r²SCAN+U gives Al<sub>2</sub>CaMnO<sub>6</sub> (Cmcm) a net magnetic moment of 0.00 μB/atom. r2SCAN meta-GGA gives CoRu<sub>5</sub> (P-6m2) a net magnetic moment of 0.00 μB/atom. r²SCAN+rVV10 predicts that CdZnB2As4 (I-42m) has a net magnetic moment of 0.00 μB/atom. r²SCAN+rVV10 predicts that GeO<sub>7</sub>Sb<sub>2</sub> (C222<sub>1</sub>) has a net magnetic moment of 0.00 μB/atom. r2SCAN meta-GGA gives AuGaIn<sub>2</sub>O<sub>5</sub> (R3m) a net magnetic moment of 0.00 μB/atom. r²SCAN+rVV10 predicts that BaC<sub>2</sub>W (Pbca) has a net magnetic moment of 0.00 μB/atom. r²SCAN+rVV10 predicts that AsO<sub>4</sub>W (P-1) has a net magnetic moment of 0.00 μB/atom. r2SCAN meta-GGA predicts that Al3Si (P4/mmm) has a net magnetic moment of 0.00 μB/atom. r²SCAN+rVV10 gives S<sub>5</sub>Sc<sub>2</sub>Zn<sub>2</sub> (C2/c) a net magnetic moment of 0.00 μB/atom. r2SCAN meta-GGA gives Al<sub>2</sub>Co<sub>3</sub>Ga<sub>2</sub> (R-3m) a net magnetic moment of 0.00 μB/atom. r²SCAN+rVV10 gives Cu2SnPS4F (C2) a net magnetic moment of 0.00 μB/atom. r²SCAN+rVV10 predicts that ordered In<sub>0.25</sub>Ga<sub>0.75</sub>Te<sub>2</sub>Cl<sub>3</sub> (R32) has a net magnetic moment of 0.00 μB/atom.